Calculated properties

## chalcopyrite InLiTe₂
HSE06 results
calculated least direct gap: 2.31 eV
calculated band gap with spin-orbit coupling: 2.02 eV
measured: band gap 1.46 eV (chalcopyrite)

## Cd₂InY [Fm3̄m]
r2SCAN results
formation energy: -0.3 eV/atom

## BaHgS₂ [R3̄m]
r2SCAN+rVV10 with independent particles and HSE06's gap, at long wavelengths results
long-wave birefringence by independent particles: 0.432
long-wave refractive index by independent particles: 1.98

## In₃Rh [P4₂/mnm]
r2SCAN results
root-mean-square Fermi velocity: 5.57 10⁵ m/s

## AlLiNiSi [F4̄3m]
PBEsol results
phonon-limited resistivity at 300 K: 15 μΩ cm

## NbO₅P [P2/m]
HSE06 results
calculated band gap: 3.2 eV

## F₂O₂W [Fmm2]
r2SCAN+rVV10 results
net magnetic moment: 0.0 μB/atom

## CdO₆Sn₂Sr [C2/m]
a calculation of effective masses (r2SCAN on HSE06's structure, without spin-orbit coupling) results
mean hole mass: 3.83 mₑ
density-of-states mass of the electrons: 0.37 mₑ
electron mass in the lightest direction: 0.32 mₑ
electron mass in the heaviest direction: 0.49 mₑ
electrons' distance to the next band at their edge: 3.98 eV
density-of-states mass of the holes: 6.49 mₑ

## BeHf₈Pd₇Sn₈ [F4̄3m]
r2SCAN results
net magnetic moment: 0.0 μB/atom

## SrMg2Sb2 [P-3m1]
r2SCAN results
formation energy: -0.9 eV/atom

## Ba₃Bi₂IPt₂ [P6₃/mmc]
r2SCAN+rVV10 results
formation energy: -1.2 eV/atom

## MgPd6Pb [Fm-3m]
phonons alone in r2SCAN, at 300 K results
mean free path of electrons at 300 K in r2SCAN: 9.1 nm

## Al₃B₈W [R3̄m]
r2SCAN results
reflectance at 58.4 nm by TDDFT: 35.5 %
reflectance at 30.4 nm by TDDFT: 0.56 %
depth of absorption at 58.4 nm by TDDFT: 11.4 nm
depth of absorption at 30.4 nm by TDDFT: 49.4 nm

## LaYb [Pm-3m]
anisotropic Eliashberg theory in r2SCAN results
superconducting temperature by anisotropic Eliashberg theory in r2SCAN: 3.3 K

## CsHBrCl [Pmmn]
HSE06 results
calculated least direct gap: 5.86 eV

## CoSiTh [P4/nmm]
r2SCAN results
formation energy: -0.7 eV/atom